Calculated properties

thermal ALD of Al3Ti on Al-terminated Al3Ti(110) from Ti(N(CH3)2)4, then Al(CH3CH(CH2)CH3)3, doses: 10 Pa for 2 s then 100 Pa for 10 s, with 5 s purges | a mean-field microkinetic model on rev-vdW-DF2 (worse than guessing on published processes) (remark: this model missed its lab check; the model has no sink for the precursor's carbon, so any that stays limits growth; saturation is unsure, as dense layers rebuild the surface; the cycles deposit an excess of the co-reactant's metal, with solid AlN favoured; the co-reactant alone keeps depositing its own metal) | net Al growth per cycle at 200 °C 190 atoms/nm² | net Ti growth per cycle at 200 °C 0.021 atoms/nm²
gaseous S(OH)(OEt), name: ethoxo(hydroxo)sulfur | binary-encounter-Bethe (BEB) theory on G0W0 levels//ωB97X-D3(BJ) (remark: this method missed its lab check) | peak total electron-impact ionisation cross-section 13.0 Å²
Ga on Al's site near the interface of Al2O3 on GaN(0001), 4.9 Å into the amorphous Al2O3 from interface 2, the N face, (000-1), of GaN against Al2O3, at a site bonded to 5 O | HSE06 hybrid DFT (remark: one site in one model; includes a wider rearrangement of the stack; not converged with the cell's size; this method missed its lab check) | effective electron correlation energy, U_eff, of the defect in charge state -1 -1.88 eV
a-InGaZnO (In:Ga:Zn = 3:1:1) with one O atom replaced by F, O site, d(In–O) = 2.06, 2.06, 2.17 Å in the defect-free cell, EF = E_CBM, chemical potentials from ½F2 and ½O2 | DD-PBE0 (remark: a learned potential made the glass; not checked against measurements; one site in one model; it settled at another place or with other bonds; includes a lasting rearrangement of the glass) | formation energy in charge state +1 -1.40 eV